Calculated properties

Q: What does PBEsol give for Pd substituting for Ag (next to 12 Ag) in Ag3Cu2In (P-6m2) (1 in 12)?
A: The energy of substitution is -0.23 eV.

Task: estimate the PBEsol result for the (11-20) face of CuPt-type GaAs₀.₅Sb₀.₅ (8.3 Å thick).
Answer: calculated minimum direct energy gap 0.939 eV
In experiments on bulk GaAs0.5Sb0.5 (alloy, F-43m), the band gap is 0.81 eV.

Q: What does PBEsol give for NiCu (C2/m, #12) (remark: doubtful)?
A: The spin polarisation of the electronic states near the Fermi level is -40.90 %.

Task: estimate the PBEsol result for Br_Te in a sheet of ordered InTe₀.₅Se₀.₅ (on 1 of 9 sublattice sites).
Answer: calculated maximum gap around the Fermi energy 1.242 eV and calculated energy gap between occupied and unoccupied states 0.000 eV

Task: estimate the r2SCAN result for the (11-20) face of NaBiS₂ (R-3m, #166) (8.0 Å thick) (remark: doubtful: it includes the strain energy of another functional's geometry).
Answer: specific surface energy 0.44 J m⁻²

Task: estimate the PBEsol result for the (010) surface of HfWO4 (Cmmm) (6.9 Å film).
Answer: specific surface energy 0.97 J m⁻²

Q: What does r2SCAN give for the (11-20) surface of CdGa4As4S (R3m) (6.0 Å film)?
A: The specific surface energy is 0.69 J m⁻².

Task: estimate the WC result for alpha-Fe.
Answer: density of states N(E) averaged over approximately E_F ± 0.2 eV 0.950 states/eV per atom, average Fermi velocity 4.235 10⁵ m/s, spin polarisation of the electronic states near the Fermi level 42.72 % and largest atomic spin magnetic moment 2.089 μ_B
In the lab, it shows an ordered moment of 2.175 μB (α, for Fe, 300 K, spin moment).

Q: What does PBE give for Si_N⁰ in Hf₄SiCN₂ (C2/m, #12) (calculated in a cell of 24 atoms)?
A: The avg. 1NN radial relaxation around the defect (+ outward, − inward) is 0.094 Å and the maximum atomic displacement in the host lattice is 0.131 Å.

Q: What does PBEsol give for the (010) face of FeCu₄Al₅ (C2/m, #12) (6.0 Å thick)?
A: The magnetic moment is 0.18 μB per atom.

Q: What does PBEsol give for Hf2V2GeSi (P4mm)?
A: The density of states N(E) averaged over approximately E_F ± 0.4 eV is 0.464 states/eV per atom.

Task: estimate the HSE06@PBE result for the (11-20) face of ordered Ga₀.₅Al₀.₅N (P3m1, #156) (6.2 Å thick).
Answer: EA 3.07 eV